First-principles data

Task: estimate the r2SCAN meta-GGA result for a neutral arsenic-on-gallium antisite (AsGa) (next to 2 N) in monoclinic Ga3B5N4As4 in Cm (periodic cell with 32 atoms).
Answer: density of states within about 0.4 eV of the Fermi level 0.084 states/eV per atom

Q: What does r2SCAN meta-GGA give for tetragonal Rb2PBr5(100) in I4mm (7.7 Å thin film)?
A: The ionization energy is 6.09 eV.

Task: estimate the HSE06 hybrid DFT result for aluminum substituting for arsenic (AlAs) (next to 3 Pd and 6 Y) in trigonal YPdAs in P31m (1 of 9 replaced).
Answer: calculated gap between filled and empty levels 0.000 eV

Q: What does HSE06+D3 give for trigonal SiBiTe3 in P-31m?
A: The volume is 33.9 Å³ per atom.